Simulation summary

## WCo (space group P-6m2)
DFT-LDA results
density of states N(E) averaged over approximately E_F ± 0.2 eV: 1.075 states/eV per atom
average v_F: 3.348 10⁵ m/s
spin polarization near the Fermi level: -9.01 %
maximum local spin moment: 0.304 μB

## TaW4Mo3 (space group Cmmm)
r2SCAN meta-GGA results
density of states N(E) averaged over approximately E_F ± 0.2 eV: 0.414 states/eV per atom

## PPdTe (space group Cm)
DFT-LDA results
density of states N(E) averaged over approximately E_F ± 0.2 eV: 0.425 states/eV per atom
average v_F: 7.553 10⁵ m/s

## HfPt2Se6 (space group P-3m1), uniaxially strained by -1% along [1-100]
vdW-DF results
density of states N(E) averaged over approximately E_F ± 0.2 eV: 0.111 states/eV per atom

## CaS3 (calcium trisulfide) (space group Pmm2)
DFT (PBE) results
remark: doubtful
density of states N(E) averaged over approximately E_F ± 0.2 eV: 0.167 states/eV per atom

## HfNiSi4Ti2 (space group Pm), uniaxially strained by -1.5% along [001]
LAK results
density of states N(E) averaged over approximately E_F ± 0.2 eV: 0.428 states/eV per atom

## L10 FeNi
DFT (PBE) results
density of states N(E) averaged over approximately E_F ± 0.2 eV: 0.636 states/eV per atom
average v_F: 4.658 10⁵ m/s
spin polarization near the Fermi level: -45.38 %
maximum local spin moment: 2.630 μB
energy per atom referenced to the CuPt-type structure: -70.25 meV per atom
measured: Fe0.5Ni0.5 (alloy, Fm-3m): ordered moment = 2.54 μB (single crystal, for Fe, 300 K, disordered, neutron scattering)

## SSbTh (space group P4/nmm), with the lattice vectors of ThSbSe
DFT (PBEsol) results
remark: doubtful
density of states N(E) averaged over approximately E_F ± 0.2 eV: 0.460 states/eV per atom

## GaTi2 (space group P63/mmc)
DFT (PBEsol) results
density of states N(E) averaged over approximately E_F ± 0.2 eV: 1.158 states/eV per atom

## Al2As3In2N (space group Pm), uniaxially strained by -1.2% along [100]
WC results
density of states N(E) averaged over approximately E_F ± 0.2 eV: 0.083 states/eV per atom
energy relative to the unstrained structure: 0.497 meV per atom
uniaxial stress σ (positive in tension): -0.633 GPa

## SSeTi (space group P63mc)
DFT-LDA results
remark: doubtful
density of states N(E) averaged over approximately E_F ± 0.2 eV: 0.286 states/eV per atom

## CoGeH3 (space group Cmcm)
DFT-LDA results
density of states N(E) averaged over approximately E_F ± 0.2 eV: 0.316 states/eV per atom

## InGa3N3Sb (space group P3m1), +2% biaxial strain in the (0001) plane
DFT-LDA results
density of states N(E) averaged over approximately E_F ± 0.2 eV: 0.163 states/eV per atom

## N2TaTi (space group Cm)
DFT (PBE) results
density of states N(E) averaged over approximately E_F ± 0.2 eV: 0.615 states/eV per atom

## TaWN2 (space group P-6m2)
DFT (PBEsol) results
density of states N(E) averaged over approximately E_F ± 0.2 eV: 0.398 states/eV per atom
average v_F: 5.826 10⁵ m/s

## Au2In (space group I4/mmm), with the lattice vectors of Au2Al
DFT (PBEsol) results
density of states N(E) averaged over approximately E_F ± 0.2 eV: 0.235 states/eV per atom
average v_F: 12.38 10⁵ m/s

## Cr2GdKO6 (space group P4/mmm), ε_biax = -4.5% in the (001) plane, all other strains zero
DFT (PBE) results
density of states N(E) averaged over approximately E_F ± 0.2 eV: 0.557 states/eV per atom
spin polarization near the Fermi level: 97.21 %
maximum local spin moment: 6.794 μB
energy relative to the unstrained structure: 63.48 meV per atom
half-trace of the in-plane stress tensor (compression negative): -21.95 GPa

## AgCuPdSn (space group Pm)
LAK results
density of states N(E) averaged over approximately E_F ± 0.2 eV: 0.332 states/eV per atom

## In3PSb2 (space group I4/mmm)
r2SCAN+D3(BJ) results
density of states N(E) averaged over approximately E_F ± 0.2 eV: 0.567 states/eV per atom

## CeLaZn4 (space group Imm2), (001) biaxial strain, ε = -1.5%
DFT (PBEsol) results
remark: doubtful
density of states N(E) averaged over approximately E_F ± 0.2 eV: 1.524 states/eV per atom
spin polarization near the Fermi level: 26.11 %

## half-Heusler NiMnSb (space group F-43m), +2.4% uniaxial strain along [001]
TPSS results
density of states N(E) averaged over approximately E_F ± 0.2 eV: 0.239 states/eV per atom
average v_F: 8.280 10⁵ m/s
spin polarization near the Fermi level: 94.23 %
maximum local spin moment: 3.700 μB
measured: unstrained NiMnSb (half-Heusler, F-43m): ordered moment = 3.85 μB (for Mn, spin moment only, XMCD sum rules)

## Co3Ru3TaW (space group P4mm), (001) biaxial strain, ε = -0.75%
optB88-vdW results
density of states N(E) averaged over approximately E_F ± 0.2 eV: 0.851 states/eV per atom
energy relative to the unstrained structure: 1.557 meV per atom
half-trace of the in-plane stress tensor (compression negative): -3.050 GPa

## Ge2PdPt (space group P21/m)
DFT (PBE) results
density of states N(E) averaged over approximately E_F ± 0.2 eV: 0.260 states/eV per atom

## B2 MgSc (space group Pm-3m)
WC results
density of states N(E) averaged over approximately E_F ± 0.2 eV: 1.226 states/eV per atom
average v_F: 3.047 10⁵ m/s